First-principles data

1. potassium barium rhodium oxide (KBaRhO3) (space group C2/m): r2SCAN shifted to the HSE06 gap RI (long-wavelength limit) 2.16, ion-clamped dielectric constant 4.66, optical constant n at 589 nm 2.33, Δn(λ → ∞) 0.391, Δn at 589 nm 0.535, photon energy at which the direct absorption coefficient reaches 1 μm⁻¹ 2.31 eV
2. Fr2Li2SiO4 (space group P-1): r2SCAN shifted to the HSE06 gap photon energy at which the direct absorption coefficient reaches 1 μm⁻¹ 5.48 eV, calculated energy difference ΔE (absorption onset minus band gap) 0.81 eV, photon energy at which the direct absorption coefficient reaches 10 μm⁻¹ 6.18 eV, direct-transition absorption coefficient α(589 nm) 0.00 per μm, theoretical maximum power conversion efficiency of a 0.5 μm thick solar cell from direct absorption 0.0 %